Computed values

According to one-shot HSE06 on r2SCAN+rVV10 orbitals and geometries, a free-standing (100) film of 6 cation layers cut from polar orthorhombic (Pca21) Hf0.5Zr0.5O2 (polar axis c, Hf and Zr in alternate planes, 1×2 cell, bare, doped with 1 Sr for Hf and 1 O vacancy per 51 Å² cell, dopants in the middle layers) (remark: not checked against measurements) has an E_sol vs. SrO (rock salt, consumed) and HfO₂ (monoclinic, released) of 1.171 eV per Sr.